Calculated properties

| Crystal | Space group | Case | Theory | Remark | Result |
|---|---|---|---|---|---|
| SnRh₂Ir | I4/mmm | - | DFT-PBE | - | density of states within about 0.2 eV of the Fermi level 1.185 states/eV per atom; mean Fermi velocity 2.175 10⁵ m/s |
| (010) Zr₅HfN₆ surface | C2/m | 4.8 Å film | DFT (r2SCAN) | - | density of states within about 0.2 eV of the Fermi level 0.638 states/eV per atom |
| (101̄0) omega-phase titanium surface | - | 5.1 Å film | DFT-PBE | - | density of states within about 0.2 eV of the Fermi level 1.947 states/eV per atom |
| molybdenum monophosphide (MoP) | P6̄m2 | (112̄0) surface, 6.4 Å film | WC | - | density of states within about 0.2 eV of the Fermi level 0.755 states/eV per atom |
| (110) CuPt₂Co surface | Pmmm | 8.6 Å film | revPBE | - | density of states within about 0.2 eV of the Fermi level 0.984 states/eV per atom; largest spin moment on one atom 1.994 μB |
| TaAgS₃ | Cmcm | - | DFT-PBEsol | - | density of states within about 0.2 eV of the Fermi level 0.051 states/eV per atom |
| (001) bcc indium metal surface | - | 5.6 Å film | DFT-PBE | doubtful: the k-mesh, or the interpolation on it, may be too coarse | density of states within about 0.2 eV of the Fermi level 0.575 states/eV per atom |
| (001) Pt₃Li₂B surface | P4₃32 | 6.8 Å film | DFT-PBEsol | - | density of states within about 0.2 eV of the Fermi level 0.333 states/eV per atom |